First-principles data

Ba3WO6 (P21/c) was studied in hybrid DFT (HSE06), where its ΔHf equals -2.71 eV atom⁻¹.